Computed values

tetragonal NbAl3 intermetallic in I4/mmm, D022 structure, in biaxial tension in (110), equal strains in the plane, free along its normal; DFT (r2SCAN) (remark: past the first instability in r2SCAN); in-plane normal stress along [001] at maximum stress (tension positive) 25.4 GPa; in-plane normal stress component orthogonal to [001] at the stress maximum (positive if tensile) 24.7 GPa; shortest interatomic distance d(Nb–Al) at the highest stress for pairs that were neighbours before straining 2.63 Å; d_max(Nb–Al) at peak stress over pairs that are neighbors at zero strain 3.27 Å; d_min(Al–Al) at peak stress (neighbor pairs of the unstrained lattice) 2.63 Å; longest Al–Al bond length at peak stress (bonds as defined in the unstrained crystal) 3.27 Å